Calculations on triclinic ordered In0.8Al0.2As0.6P0.2Sb0.2 (P1) with PET-OMAD-S (machine-learned potential) yield a formation enthalpy of -0.21 eV atom⁻¹. With LDA, we obtain for monoclinic ordered BaSi1.75Ge0.25 (C2) (remark: doubtful: it includes the strain energy of another functional's geometry) a formation enthalpy of -0.43 eV atom⁻¹. Calculations on rhombohedral LiNbS3 (R3c) with PBE yield a formation enthalpy of -0.93 eV atom⁻¹. With LDA, we obtain for rhombohedral In2NAs (R3m) (remark: doubtful: it includes the strain energy of another functional's geometry) a formation enthalpy of 0.03 eV atom⁻¹. With PBEsol, we obtain for orthorhombic Hf3C2N (Immm) a formation enthalpy of -1.41 eV atom⁻¹. Calculations on W2Ga5 (P4/mbm) with PBE (remark: doubtful: it includes the strain energy of another functional's geometry) yield a formation enthalpy of 0.08 eV atom⁻¹. Calculations on tetragonal LaPd2Ge2 (I4/mmm) with PET-MAD-S 1.6 (machine-learned potential) yield a formation enthalpy of -0.90 eV atom⁻¹. Calculations on an isolated sheet of ordered MoSe1.25S0.25Te0.5 with LDA yield a formation enthalpy of -0.61 eV atom⁻¹. Calculations on monoclinic YTaSe2S4 (Pm) with PBE+D3(BJ) yield a formation enthalpy of -1.04 eV atom⁻¹. Calculations on cubic RhAl3 (Pm-3m) with WC (remark: doubtful: it includes the strain energy of another functional's geometry) yield a formation enthalpy of -0.49 eV atom⁻¹. With AM05, we obtain for Ga8P6AsSb (Cm) a formation enthalpy of -0.33 eV atom⁻¹. With revPBE, we obtain for rhombohedral ordered K0.5Li0.5NbO3 (R3) (remark: doubtful: it includes the strain energy of another functional's geometry) a formation enthalpy of -2.38 eV atom⁻¹.